Simulation summary

Q: What does HSE06//r2SCAN+rVV10 give for Si(100)-(2×1), with one Br on each dimer atom (remark: a thin slab's edges, which may be those of its other face)?
A: The valence band maximum relative to vacuum is -6.20 eV and the E_CBM − E_vac is -4.54 eV.